Q: What does r2SCAN ΔSCF on r2SCAN+rVV10 geometries give for a surface Al atom (bonded to 3 N, and to Cl of the adsorbate; 1.8 Å below the adsorbate-free surface's top heavy atom) beside intact adsorbed SiMe3Cl on AlN(0001) with a 3:4 ratio of adsorbed F to top-layer Al (surface coverage 1.00 nm⁻²) (remark: its lab check passed, but had no case like this; the slab has an unscreened polarization field; the slab's own field lowers the top's lines by roughly 0.55 eV against the substrate's; its calibration, in a metal, may not carry over; at best metastable, as a reacted form is lower; a bond of the surface opens)?
A: The E_B(Al 2p3/2) (adsorbate-free surface E_vac = 0, calibrated to one experimental line) is 80.52 eV.

Task: estimate the r2SCAN ΔSCF on r2SCAN+rVV10 geometries result for a surface Al atom (bonded to F and 3 O, and to O of the adsorbate; 1.5 Å below the adsorbate-free surface's top heavy atom) beside intact adsorbed AlMe2(OiPr) on amorphous Al2O3 with 7.2 F per nm² (coverage 0.90 per nm²) (remark: its lab check passed, but had no case like this; one small patch, and a learned potential made the glass; the surface is metastable, as it has a lower form; its calibration, in a metal, may not carry over; a bond of the surface opens).
Answer: E_B(Al 2p3/2) (adsorbate-free surface E_vac = 0, calibrated to one experimental line) 81.59 eV

Task: estimate the r2SCAN ΔSCF on r2SCAN+rVV10 geometries result for a surface Al atom (bonded to 9 Al, and to Cu of the adsorbate; 0.1 Å below the adsorbate-free surface's top heavy atom; one of 3 alike) beside the adsorbed product of the step Cu(acac)2 → Cu(acac)* + acac* on bare Al(111) (coverage 0.91 per nm²) (remark: its lab check passed, but had no case like this; the product may have lower forms).
Answer: binding energy of the Al 2p3/2 photoemission line (zero at the Fermi level, calibrated using one measured line) 72.43 eV, aluminum 2p3/2 core-electron binding energy shift (ΔCEBE) from the same level in the substrate -0.22 eV, Al 2p3/2 BE shift from the substrate line (initial-state part only) -0.19 eV and Al 2p3/2 core-level shift from the substrate line (final-state part only) -0.03 eV